Crystal; Space group; Case; Method; Remark; Total spin moment per cell [Bohr magnetons]; Largest on-site spin moment [Bohr magnetons]
SrHOI; C2/m; neutral Sr vacancy, 32-atom cell; N12; doubtful: the moment doesn't fit the electron count, so bands are partly filled on this k-mesh; 1.329; 0.392
orthorhombic AgNCO; Cmcm; chlorine on the oxygen site (Cl_O), Cl doping level: 12.5%; r²SCAN+D3(BJ); -; 1; 0.187
stannite HgCu2SiTe4; I-42m; bismuth on the mercury site (Bi_Hg), 1-in-5 replacement; PBEsol; doubtful; 0.249; 0.052
delafossite InAgO2; -; palladium on the indium site (Pd_In), 1-in-7 replacement; r²SCAN; -; 0.926; 0.583